| crystal | space group | method | remark | result | experiment |
|---|---|---|---|---|---|
| double perovskite Sr₂NiWO₆ | #87 | hybrid DFT (HSE06) | - | optical permittivity ε_opt 4.35; index of refraction (n) 2.09; birefringence 0.004; sub-gap reflectivity R 0.124; electronic polarizability α_e 15.5 Å³ per formula unit | - |
| Ca₅P₃H | #193 | DFT (r2SCAN) | - | optical permittivity ε_opt 7.81; ε_0 − ε_∞ 24.4; index of refraction (n) 2.79; birefringence 0.127; sub-gap reflectivity R 0.224; electronic polarizability α_e 32.0 Å³ per formula unit | - |
| SrAgAlF6 | P-31c | DFT (r2SCAN) | has imaginary modes | optical permittivity ε_opt 2.16; index of refraction (n) 1.47; birefringence 0.036; sub-gap reflectivity R 0.036; electronic polarizability α_e 8.77 Å³ per formula unit; highest longitudinal-optic (LO) polar mode frequency 647 cm^-1 | - |
| Sr₃LaMn₂W₂O₁₂ | #1 | r²SCAN+U and HSE06 | - | optical permittivity ε_opt 4.65; ε_0 − ε_∞ 21.5; index of refraction (n) 2.16; birefringence 0.054; sub-gap reflectivity R 0.134; electronic polarizability α_e 34.2 Å³ per formula unit | - |
| Sr₂GeS₈O₂₈ | #14 | hybrid DFT (HSE06) | - | optical permittivity ε_opt 2.29; index of refraction (n) 1.51; birefringence 0.018; sub-gap reflectivity R 0.042; electronic polarizability α_e 40.4 Å³ per formula unit | - |
| LaAlH₆ | #166 | DFT (r2SCAN) | has imaginary modes | optical permittivity ε_opt 5.54; index of refraction (n) 2.35; birefringence 0.033; sub-gap reflectivity R 0.163; electronic polarizability α_e 11.1 Å³ per formula unit; highest longitudinal-optic (LO) polar mode frequency 1576 cm^-1 | - |
| ilmenite-type CuVO₃ | #148 | hybrid DFT (HSE06) | - | optical permittivity ε_opt 11.6; index of refraction (n) 3.40; birefringence 0.530; sub-gap reflectivity R 0.298; electronic polarizability α_e 9.17 Å³ per formula unit | - |
| Mg₃BN₃ | #176 | hybrid DFT (HSE06) | - | optical permittivity ε_opt 4.57; index of refraction (n) 2.14; birefringence 0.217; sub-gap reflectivity R 0.131; electronic polarizability α_e 9.15 Å³ per formula unit | - |
| Ba₂Mg₂As₃ | #12 | r²SCAN and r²SCAN+rVV10 | - | optical permittivity ε_opt 8.78; ε_0 − ε_∞ 7.52; index of refraction (n) 2.96; birefringence 0.100; sub-gap reflectivity R 0.245; electronic polarizability α_e 34.2 Å³ per formula unit | - |
| GaCrTaO₆ | #102 | hybrid DFT (HSE06) | - | optical permittivity ε_opt 5.83; index of refraction (n) 2.41; birefringence 0.015; sub-gap reflectivity R 0.172; electronic polarizability α_e 13.7 Å³ per formula unit | - |
| Ca₂Ru₃O₈ | #12 | r²SCAN and HSE06 | - | optical permittivity ε_opt 5.38; ε_0 − ε_∞ 9.06; index of refraction (n) 2.32; birefringence 0.680; sub-gap reflectivity R 0.158; electronic polarizability α_e 23.6 Å³ per formula unit | - |
| cotunnite-type CaH₂ | #62 | hybrid DFT (HSE06) | - | optical permittivity ε_opt 4.04; index of refraction (n) 2.01; birefringence 0.041; sub-gap reflectivity R 0.113; electronic polarizability α_e 4.25 Å³ per formula unit | - |
| Na₂CoS₂ | #72 | r²SCAN and HSE06 | - | optical permittivity ε_opt 4.29; ε_0 − ε_∞ 5.01; index of refraction (n) 2.07; birefringence 0.303; sub-gap reflectivity R 0.122; electronic polarizability α_e 12.6 Å³ per formula unit | - |
| SrMg₂BiSb | #156 | r²SCAN and r²SCAN+rVV10 | - | optical permittivity ε_opt 9.28; ε_0 − ε_∞ 5.19; index of refraction (n) 3.05; birefringence 0.002; sub-gap reflectivity R 0.256; electronic polarizability α_e 27.0 Å³ per formula unit | - |
| Zn₂BeO₃ | #44 | DFT (r2SCAN) | - | optical permittivity ε_opt 3.77; ε_0 − ε_∞ 5.13; index of refraction (n) 1.94; birefringence 0.019; sub-gap reflectivity R 0.102; electronic polarizability α_e 6.80 Å³ per formula unit | - |
| BaB₂S₄ | #167 | r²SCAN and r²SCAN+rVV10 | - | optical permittivity ε_opt 4.17; ε_0 − ε_∞ 3.76; index of refraction (n) 2.04; birefringence 0.401; sub-gap reflectivity R 0.117; electronic polarizability α_e 20.6 Å³ per formula unit | - |
| tetragonal double perovskite Sr₂CdWO₆ | #87 | hybrid DFT (HSE06) | - | optical permittivity ε_opt 4.09; index of refraction (n) 2.02; birefringence 0.013; sub-gap reflectivity R 0.114; electronic polarizability α_e 16.5 Å³ per formula unit | - |
| Ba₂NdRuO₆ | #225 | hybrid DFT (HSE06) | - | optical permittivity ε_opt 5.02; index of refraction (n) 2.24; birefringence 0.000; sub-gap reflectivity R 0.147; electronic polarizability α_e 21.1 Å³ per formula unit | - |
| BaO₂ | #15 | hybrid DFT (HSE06) | - | optical permittivity ε_opt 3.33; index of refraction (n) 1.82; birefringence 0.052; sub-gap reflectivity R 0.085; electronic polarizability α_e 5.19 Å³ per formula unit | BaO2 (I4/mmm): refractive index = 1.85 (at 589 nm, greatest principal value) |
| β-LiVO(AsO₄) | - | hybrid DFT (HSE06) | - | optical permittivity ε_opt 3.51; index of refraction (n) 1.87; birefringence 0.123; sub-gap reflectivity R 0.093; electronic polarizability α_e 9.88 Å³ per formula unit | - |
| Ba₂MgBi₂ | #36 | r²SCAN and r²SCAN+rVV10 | - | optical permittivity ε_opt 10.1; ε_0 − ε_∞ 6.07; index of refraction (n) 3.17; birefringence 0.097; sub-gap reflectivity R 0.271; electronic polarizability α_e 35.7 Å³ per formula unit | - |
| BiScS₃ | #11 | r²SCAN and r²SCAN+rVV10 | - | optical permittivity ε_opt 8.04; ε_0 − ε_∞ 20.4; index of refraction (n) 2.84; birefringence 0.489; sub-gap reflectivity R 0.229; electronic polarizability α_e 21.0 Å³ per formula unit | - |
| antarcticite (CaCl₂·6H₂O) | - | r²SCAN and r²SCAN+rVV10 | - | optical permittivity ε_opt 2.44; ε_0 − ε_∞ 4.32; index of refraction (n) 1.56; birefringence 0.051; sub-gap reflectivity R 0.048; electronic polarizability α_e 15.6 Å³ per formula unit | refractive index = 1.4949 (at 589 nm, along c) |
| SrGaAlSe₄ | #125 | r²SCAN and r²SCAN+rVV10 | - | optical permittivity ε_opt 5.48; ε_0 − ε_∞ 3.79; index of refraction (n) 2.34; birefringence 0.250; sub-gap reflectivity R 0.161; electronic polarizability α_e 26.5 Å³ per formula unit | - |